First-principles data

formula	case	theory	remark	net Bader charge of the lower MoSi2 layer normalised by area [e/nm²]	net Bader charge per unit area of the TaN [e/nm²]	upper-MoSi2 net Bader charge per unit area [e/nm²]
C11b-MoSi2(110)/B1-TaN(111) (11 atomic planes, Ta-terminated)/C11b-MoSi2(110) stack	stack listed bottom to top, 3:7:3 surface unit cells, maximum strain 3.3%, twist between close-packed rows of successive crystals 19° then 19°	r2SCAN	an idealized interface; a lower structure may exist	-3.6	7.3	-3.7